First-principles data

NEVPT2 predicts that mercury indium sulfide thiospinel has a Co(II) ⁴T1(F) d–d band energy of 0.69 eV and a Co²⁺ ⁴A_2 → ⁴T_1(P) transition energy of 2.30 eV.
NEVPT2 gives CdZnTeSe in R3m, #160 a Co(II) ⁴T1(F) d–d band energy of 0.69 eV and a Co²⁺ ⁴A_2 → ⁴T_1(P) transition energy of 2.26 eV.
NEVPT2 predicts that Ag2CdGeS4 in Pna21 has a Co(II) ⁴T1(F) d–d band energy of 0.82 eV and a Co²⁺ ⁴A_2 → ⁴T_1(P) transition energy of 2.35 eV.
NEVPT2 gives LiZnAsO₄ in R3, #146 a Co(II) ⁴T1(F) d–d band energy of 0.9 eV and a Co²⁺ ⁴A_2 → ⁴T_1(P) transition energy of 2.51 eV.
NEVPT2 predicts that gruzdevite (Cu₆Hg₃Sb₄S₁₂) has a Co(II) ⁴T1(F) d–d band energy of 0.79 eV and a Co²⁺ ⁴A_2 → ⁴T_1(P) transition energy of 2.34 eV.